{"compound": "single C atom inserted into amorphous Ru₇₂B₂₈", "system": "mean over cells", "method": "r²SCAN on a learned potential's geometries", "remark": "a learned potential made the glass", "⟨l⟩ along the easiest endless path [angstrom]": 1.4}